Task: estimate the r²SCAN molecular dynamics result for one impact of a neutral 6.8 eV Xe atom on clean Pt(111) (incident at 30° from the normal, on a line that passes 1.91 Å from Pt at the top and 0.58 Å from Pt at the top, slab at 0 K, depths below the host's highest atom, negative above it) (remark: one trajectory, not a mean).
Answer: depth of the incident particle at 1.3 fs -4.36 Å, depth of the incident particle at 24 fs -3.74 Å, depth of the incident particle at 44.4 fs -3.17 Å, depth of the incident particle at 64.9 fs -2.61 Å, depth of the incident particle at 86.6 fs -2.07 Å and depth of the incident particle at 119.7 fs -1.66 Å

Q: What does r²SCAN molecular dynamics give for one impact of a neutral 15 eV Ar atom on clean W(110) (incident along the normal, on a line that passes 0.87 Å from W at the top and 0.84 Å from W 2.1 Å below the top, slab at 0 K, depths below the host's highest atom, negative above it) (remark: one trajectory, not a mean)?
A: The depth of the incident particle at 47.9 fs is -1.39 Å, the depth of the incident particle at 59.5 fs is -1.70 Å, the depth of the incident particle at 80 fs is -2.57 Å, the depth of the incident particle at 89.8 fs is -3.04 Å, the depth of the incident particle at 99.5 fs is -3.50 Å and the depth of the incident particle at 118.8 fs is -4.45 Å.

Task: estimate the r²SCAN molecular dynamics result for one impact of a neutral 35 eV Ar atom on two-dimensional MoS$_{2}$ monolayer (incident along the normal, aimed at a point 0.1 Å from the middle of the widest gap between the top atoms, on a line that passes 1.73 Å from S at the top and 1.87 Å from S at the top, slab at 0 K, depths below the host's highest atom, negative above it) (remark: one trajectory, not a mean).
Answer: depth of the incident particle at 1 fs -3.27 Å, depth of the incident particle at 6 fs -2.62 Å, depth of the incident particle at 11 fs -1.97 Å, depth of the incident particle at 16.2 fs -1.32 Å, depth of the incident particle at 21.9 fs -0.68 Å and depth of the incident particle at 28.8 fs -0.05 Å

Task: estimate the r²SCAN molecular dynamics result for one impact of a neutral 35 eV Ar atom on fluorinated ($\bar{1}$11) facet of m-HfO$_{2}$ carrying 18.3 F per nm² (incident along the normal, on a line that passes 1.14 Å from F 1.0 Å above the top and 1.30 Å from Hf 0.5 Å below the top, slab at 0 K, depths below the host's highest atom, negative above it) (remark: one trajectory, not a mean).
Answer: depth of the incident particle at 1 fs -4.00 Å, depth of the incident particle at 6 fs -3.35 Å, depth of the incident particle at 11 fs -2.70 Å, depth of the incident particle at 16.3 fs -2.06 Å, depth of the incident particle at 18.5 fs -1.80 Å and depth of the incident particle at 22.2 fs -1.43 Å

Q: What does r²SCAN molecular dynamics give for one impact of a neutral 25 eV Ar atom on free sheet of graphene (incident along the normal, on a line that passes 1.10 Å from C at the top and 1.11 Å from C at the top, slab at 0 K, depths below the host's highest atom, negative above it) (remark: one trajectory, not a mean)?
A: The depth of the incident particle at 1.2 fs is -3.22 Å, the depth of the incident particle at 7.1 fs is -2.57 Å, the depth of the incident particle at 13.2 fs is -1.92 Å, the depth of the incident particle at 20.2 fs is -1.29 Å, the depth of the incident particle at 22 fs is -1.17 Å and the depth of the incident particle at 48.9 fs is -1.09 Å.

Q: What does r²SCAN molecular dynamics give for one impact of a neutral 5 eV Cl atom on bare Cu(111) (incident along the normal, aimed at a point 0.1 Å from the highest Cu atom, on a line that passes 0.10 Å from Cu at the top and 1.36 Å from Cu 2.1 Å below the top, slab at 0 K, depths below the host's highest atom, negative above it) (remark: one trajectory, not a mean)?
A: The depth of the incident particle at 1.3 fs is -3.27 Å, the depth of the incident particle at 11.5 fs is -2.64 Å, the depth of the incident particle at 21.1 fs is -2.01 Å, the depth of the incident particle at 30.8 fs is -1.52 Å, the depth of the incident particle at 41.4 fs is -1.61 Å and the depth of the incident particle at 67.6 fs is -2.24 Å.

Q: What does r²SCAN molecular dynamics give for one impact of a neutral 15 eV Ar atom on Si(100)-(2×1), with one F on each dimer atom (incident along the normal, aimed at a point 0.1 Å from the highest atom, which is F, on a line that passes 0.11 Å from F 1.5 Å above the top and 0.60 Å from Si at the top, slab at 0 K, depths below the host's highest atom, negative above it) (remark: one trajectory, not a mean)?
A: The depth of the incident particle at 111.6 fs is -2.28 Å, the depth of the incident particle at 153.6 fs is -2.11 Å, the depth of the incident particle at 237.6 fs is -1.94 Å, the depth of the incident particle at 279.6 fs is -2.09 Å, the depth of the incident particle at 321.6 fs is -2.60 Å and the depth of the incident particle at 399.6 fs is -3.80 Å.

Task: estimate the r²SCAN molecular dynamics result for one impact of a neutral 50 eV Ar atom on a-SiO$_{2}$ with 1.4 free OH/nm² (incident at 30° from the normal, on a line that passes 1.84 Å from O 1.0 Å below the top and 1.53 Å from O 2.8 Å below the top, slab at 0 K, depths below the host's highest atom, negative above it) (remark: the slab is thin for this impact; one trajectory, not a mean; a learned potential made the glass).
Answer: depth of the incident particle at 130.6 fs 10.03 Å

Q: What does r²SCAN molecular dynamics give for one impact of a neutral 15 eV Ar atom on rearranged amorphous Si$_{3}$N$_{4}$ with NH$_{2}$ and NH groups (incident along the normal, on a line that passes 1.12 Å from N 4.2 Å below the top and 0.41 Å from Si 5.2 Å below the top, slab at 0 K, depths below the host's highest atom, negative above it) (remark: one trajectory, not a mean; a learned potential made the glass)?
A: The depth of the incident particle at 1.3 fs is -1.07 Å, the depth of the incident particle at 8.8 fs is -0.43 Å, the depth of the incident particle at 16.3 fs is 0.20 Å, the depth of the incident particle at 23.8 fs is 0.83 Å, the depth of the incident particle at 31.3 fs is 1.46 Å and the depth of the incident particle at 38.8 fs is 2.07 Å.